At the r²SCAN level, MnAgAu2 (space group No. 225) shows an ε″ (interband, 3 eV) of 8.2 and an ε″ (interband, 5 eV) of 4.4. In the lab, CdSe (P63mc) shows a band gap of 1.7 eV (bulk). In the lab, CdSe (hexagonal, point group 6mm) shows a band gap of 1.67 eV (single crystal, 298 K, direct). According to HSE, cadmium selenide (space group No. 225) has a calculated minimum direct band gap of 1.80 eV, a calculated band gap including spin-orbit coupling of 0.27 eV and a calculated minimum direct band gap with spin-orbit coupling of 1.63 eV.